rhombohedral BaCa$_{2}$MgAu$_{4}$ (R-3m)
functional: DFT (r2SCAN)
calculated band gap: 0.00 eV

trigonal CaEu$_{2}$Po$_{3}$ (P-3m1)
functional: hybrid DFT (HSE06)
calculated band gap: 1.15 eV